Computed values

Compound  Case  Method  Remark  Base-10 logarithm of the rate constant (s⁻¹) at 100 °C, with the adsorbed state as the initial state  Base-10 logarithm of the rate constant (s⁻¹) at 200 °C, with the adsorbed state as the initial state  Base-10 logarithm of the rate constant (s⁻¹) at 300 °C, with the adsorbed state as the initial state  Base-10 logarithm of the rate constant (s⁻¹) at 400 °C, with the adsorbed state as the initial state
α-cristobalite SiO2(101) surface with a single-silanol density of 4.9 nm⁻²  reaction O-AlEt2* + O3 → O-AlEt(OOOEt)* (oxidant's insertion; following O-H* + AlEt3 → O-AlEt2* + C2H6; the grafted Al is bonded to one O and one OH of the surface), surface supercell of 1.63 nm²  transition-state theory on RPBE//r2SCAN+rVV10  not checked against measurements; a barrierless path may exist; a lower path may exist; a spin crossing wasn't calculated; an electron probably moves on adsorption; its electronic state is in doubt; one determinant describes ozone poorly; the surface has already gained unpaired spins  10.6  11.0  11.2  11.3